Pb3CdSe4 in C2/m, -2.25% biaxial strain in the (010) plane, other dimensions held by r2SCAN (remark: doubtful) → static dielectric constant κ 78
Na2BaSrSb2 in P-4m2 by N12 (remark: doubtful) → static dielectric constant κ 12
Ba2Ag5LaSe5S in Cm, +0.5% biaxial strain in the (010) plane by PBEsol (remark: doubtful) → static dielectric constant κ 16
Mg3SSe2 in P3m1, #156 by r2SCAN+D3(BJ)-ATM → static dielectric constant κ 7